Cu₄HfZrSe₆ (Pm, No. 6), [010] axis strained uniaxially by -1.6% | rev-vdW-DF2 | calculated E_gap: 0.17 eV
Pd5Ag (C2/m), +2% biaxial strain in the (001) plane | r2SCAN+D3(BJ)-ATM | calculated E_gap: 0.00 eV